Calculated properties

Within optB88-vdW//rev-vdW-DF2, NH2NH adsorbed on the (111) face of iridium with an existing adlayer of 1.9 EtCp/nm² (simulation cell of 1.61 nm² in the surface plane) (remark: the same calculation in rev-vdW-DF2 missed its lab check on clean surfaces) is found to have a ΔE_form (ref. NH3(g) and H2(g)) of 0.89 eV.